Calculations on orthorhombic MgCoPdO₄ (Imma, orthorhombic) with r2SCAN+U shifted to the HSE06 gap yield a refractive index at long wavelengths of 2.41, an electronic permittivity of 5.82, a refractive index at 589 nm of 2.86, a birefringence at long wavelengths of 0.202, a birefringence at 589 nm of 0.416 and an onset of direct absorption at 1 per μm of 1.93 eV.
Calculations on monoclinic Li₃Bi₂ScS₆ (C2/m, monoclinic) with r2SCAN shifted to the HSE06 gap yield a refractive index at long wavelengths of 2.83, an electronic permittivity of 8.04, a refractive index at 589 nm of 3.12, a birefringence at long wavelengths of 0.221, a birefringence at 589 nm of 0.331 and an onset of direct absorption at 1 per μm of 2.99 eV.
Calculations on orthorhombic Ba₂VN₃ (Cmce, orthorhombic) with r2SCAN shifted to the HSE06 gap yield a refractive index at long wavelengths of 2.54, an electronic permittivity of 6.43, a refractive index at 589 nm of 2.78, a birefringence at long wavelengths of 0.084, a birefringence at 589 nm of 0.051 and an onset of direct absorption at 1 per μm of 2.62 eV.
Calculations on trigonal MgCoF₆ (P3̄1c, trigonal) with r2SCAN+U shifted to the HSE06 gap yield a refractive index at long wavelengths of 1.71, an electronic permittivity of 2.92, a refractive index at 589 nm of 1.76, a birefringence at long wavelengths of 0.002, a birefringence at 589 nm of 0.003 and a Abbe number of 18.
Calculations on LiLa2NbO6 (P21/c) with r2SCAN shifted to the HSE06 gap yield a refractive index at long wavelengths of 2.10, an electronic permittivity of 4.42, a refractive index at 589 nm of 2.15, a birefringence at long wavelengths of 0.033, a birefringence at 589 nm of 0.035 and a Abbe number of 33.
With r2SCAN+rVV10 shifted to the HSE06 gap, we obtain for orthorhombic SrAu₂GeSe₄ (I222, orthorhombic) a refractive index at long wavelengths of 2.77, an electronic permittivity of 7.68, a refractive index at 589 nm of 3.15, a birefringence at long wavelengths of 0.287, a birefringence at 589 nm of 0.433 and an onset of direct absorption at 1 per μm of 2.21 eV.
Calculations on triclinic Hf₃ZrO₈ (P1, triclinic) with r2SCAN shifted to the HSE06 gap yield a refractive index at long wavelengths of 2.11, an electronic permittivity of 4.43, a refractive index at 589 nm of 2.14, a birefringence at long wavelengths of 0.052, a birefringence at 589 nm of 0.056 and a Abbe number of 47.
Calculations on rhombohedral MgIn₂TiO₆ (R3, rhombohedral) with r2SCAN shifted to the HSE06 gap yield a refractive index at long wavelengths of 2.06, an electronic permittivity of 4.25, a refractive index at 589 nm of 2.12, a birefringence at long wavelengths of 0.071, a birefringence at 589 nm of 0.078 and a Abbe number of 25.
With r2SCAN shifted to the HSE06 gap with spin–orbit coupling, we obtain for rhombohedral Pb₃MgCl₈ (R3̄m, rhombohedral) a refractive index at long wavelengths of 2.00, an electronic permittivity of 3.99, a refractive index at 589 nm of 2.07, a birefringence at long wavelengths of 0.119, a birefringence at 589 nm of 0.134 and a Abbe number of 18.
Calculations on tetragonal CsCaI₂Cl (P4/mmm, tetragonal) with r2SCAN shifted to the HSE06 gap with spin–orbit coupling yield a refractive index at long wavelengths of 1.79, an electronic permittivity of 3.20, a refractive index at 589 nm of 1.83, a birefringence at long wavelengths of 0.047, a birefringence at 589 nm of 0.055 and a Abbe number of 29.
With r2SCAN shifted to the HSE06 gap, we obtain for zirconium nickel tin half-Heusler a refractive index at long wavelengths of 4.39, an electronic permittivity of 19.3, a refractive index at 589 nm of 4.33, an onset of direct absorption at 1 per μm of 1.24 eV, a theoretical onset above band gap of 0.66 eV and an onset of direct absorption at 10 per μm of 1.48 eV.
With r2SCAN+rVV10 shifted to the HSE06 gap, we obtain for K2NpGeTe4 (P2/m) a refractive index at long wavelengths of 2.97, an electronic permittivity of 8.83, a refractive index at 589 nm of 3.38, a birefringence at long wavelengths of 0.572, a birefringence at 589 nm of 0.813 and an onset of direct absorption at 1 per μm of 1.04 eV.